{"formula": "CaZn2Sb2", "case": "(10-11) film, about 14 Å thick, with tin in place of the outermost zinc", "xc": "PBE+D3(BJ)", "ionization potential [eV]": 3.67}
{"formula": "In2AlP3", "sg": "Imm2", "case": "(010) surface, 12.2 Å film", "xc": "DFT (PBEsol)", "ionization potential [eV]": 5.29}
{"formula": "SrMg2FeH8", "sg": "P-3m1", "case": "(10-10) surface, 3.9 Å film", "xc": "MS2", "remark": "doubtful", "ionization potential [eV]": 4.17}
{"formula": "sodium tetrathioantimonate (Na3SbS4)", "sg": "I-43m", "case": "(001)-oriented surface, film thickness 7.1 Å", "xc": "DFT (r2SCAN)", "ionization potential [eV]": 6.69}